{"formula": "t-HfO₂", "case": "pressure: 15 GPa", "xc": "DFT (PBE)", "change in volume [%]": -6.806}
{"formula": "MnFe₃", "sg": "C2/m", "case": "under biaxial strain of +2% in the (001) plane, other dimensions fixed", "xc": "DFT (PBE)", "remark": "doubtful", "magnetic moment [μB/atom]": 0.88}
{"formula": "NaTiO₂", "sg": "R3m", "xc": "DFT (r2SCAN)", "volume [Å³/atom]": 10.6}
{"formula": "WMo₃Se₂Te₆", "sg": "P3m1", "case": "(0001)-plane biaxial strain: +1.2%", "xc": "r²SCAN+rVV10", "energy relative to the unstrained cell [meV/atom]": 3.672, "mean in-plane stress, positive in tension [GPa]": 1.975}
{"formula": "hexagonal NiSe", "sg": "P6₃/mmc", "observed": "a = 3.624 Å (sederholmite), density 7.2 g/cm³ (hexagonal, 298 K)", "xc": "DFT (LDA)", "lattice constant a [Å]": 3.621, "lattice constant c [Å]": 5.041, "density [g/cm³]": 7.988, "mean distance to the nearest neighbour [Å]": 2.441, "shortest distance from Ni to its first shell of neighbours [Å]": 2.441, "longest distance from Ni to its first shell of neighbours [Å]": 2.520}
{"formula": "TiSi₂N₄", "sg": "Cc", "xc": "DFT (PBE)", "mean distance from the Ti site to its 4 nearest neighbours [Å]": 1.916}
{"formula": "antifluorite Na₂S", "case": "(001)-plane biaxial strain: +0.8%", "xc": "GW (G0W0 from PBE)", "theoretical band gap [eV]": 4.10}
{"formula": "Au₂Ag₃In₃", "sg": "Pmm2", "xc": "MACE-MPA-0 (machine-learned potential)", "volume [Å³/atom]": 20.1}